The (100) facet of WP (No. 109) (4.8 Å film) was studied in r2SCAN, where its DOS near E_F (about ±0.2 eV) equals 0.454 states/eV per atom.
A neutral Fe-on-As antisite defect in loellingite FeAs2 (24-atom cell) was studied in PBE, where its average outward displacement of the defect's nearest neighbors equals 0.009 angstrom and its max. displacement of host atoms equals 0.098 angstrom.
WMoSSe3 (No. 156) was studied in GFN1-xTB (tight binding), where its calculated largest gap near E_F equals 0.853 eV and its calculated energy gap between occupied and unoccupied states equals 0.853 eV.
Within RPBE, wolframite-type ScNbO4 (P2/c) is found to have an average volume per atom of 12.2 Å³/atom.